Computed values

orthorhombic Sn2CuRh2 (space group #51) | r²SCAN | average Bader volume of Rh: 17.5 Å³ | average Bader volume of Cu: 13.7 Å³ | average Bader volume of Sn: 18.6 Å³
tetragonal CuTi5Sb2 (space group #140) | r²SCAN | density of states at the Fermi energy including spin-orbit interaction: 0.81 per eV per atom
monoclinic In2Na2TeS3 (space group #5) | r2SCAN+rVV10 | electron band mass: 0.28 m_e
triclinic C2H18F6N8O2Si (space group #2) | r2SCAN+rVV10 | electron band mass: 0.82 m_e
WRh2Cu (space group I4/mmm) | r²SCAN | minimum rhodium–copper bond distance d_min: 2.65 Å | minimum tungsten–rhodium bond distance d_min: 2.65 Å
tetragonal Ga8PtSc2 (space group #123) | r²SCAN | interband ε2 at 0.5 eV: 53 | interband ε2 at 0.75 eV: 42 | interband ε2 at 1 eV: 33 | interband ε2 at 1.25 eV: 36 | interband ε2 at 1.5 eV: 30 | interband ε2 at 2 eV: 27
tetragonal Hf4GeAs (space group #124) | r²SCAN | C_abs/V of a small sphere in water (400–700 nm): 13 μm²/μm³ | C_abs/V of a small sphere in water (700–1350 nm): 4.9 μm²/μm³
Ca4Ag2AuZn (space group R-3m) | r²SCAN | interband ε2 at 0.5 eV: 44 | interband ε2 at 0.75 eV: 11 | interband ε2 at 1 eV: 4.6 | interband ε2 at 1.25 eV: 2.5 | interband ε2 at 1.5 eV: 2.4 | interband ε2 at 2 eV: 5.6
orthorhombic Cu3EuBa2O7 (space group #47) | r²SCAN | largest magnetic moment from the spin density integrated over an atomic sphere: 6.02 μB
tetragonal La4CaTe5 (space group #87) | r2SCAN+rVV10 | EF-referenced center of mass of the occupied Te 5p partial DOS: -3.97 eV
cubic Ni4BaSi12 (space group #204) | r²SCAN | bare Drude plasma energy: 3.31 eV | lowest plasmon energy: 18.22 eV | plasmonic figure of merit −ε′/ε″ at 633 nm: 0.09 | opaque-surface solar absorptance α_sol: 36 % | daylight transmittance of a 10 nm film: 18 % | average interband ε₂ between 800 and 2500 nm: 59
tetragonal MnTi2 (space group #140) | r²SCAN | Ti magnetic moment: 1.04 μB | Mn magnetic moment: -2.57 μB
monoclinic Ga2IrCa8 (space group #12) | r²SCAN | number of 5d electrons per iridium atom in filled states: 8.8 | EF-referenced center of mass of the occupied Ir 5d partial DOS: -1.87 eV | number of 4s electrons per gallium atom in filled states: 1.7 | EF-referenced center of mass of the occupied Ga 4s partial DOS: -5.70 eV | number of 4p electrons per gallium atom in filled states: 3.7 | EF-referenced center of mass of the occupied Ga 4p partial DOS: -1.07 eV
triclinic V2P3O11 (space group #2) | r2SCAN+U | calculated Eg: 0.27 eV
tungsten bronze Nb4TiBa3O15 | r²SCAN | number of 5p electrons per barium atom in filled states: 5.9 | barium 5p band centre (filled states only, valence band top at zero): -10.57 eV | number of 3d electrons per titanium atom in filled states: 2.0 | titanium 3d band centre (filled states only, valence band top at zero): -2.79 eV | number of 4d electrons per niobium atom in filled states: 2.5 | niobium 4d band centre (filled states only, valence band top at zero): -3.69 eV
trigonal InMn8Ta3 (space group #156) | r²SCAN | average Bader volume of Ta: 16.4 Å³ | average Bader volume of Mn: 13.1 Å³ | average Bader volume of In: 17.7 Å³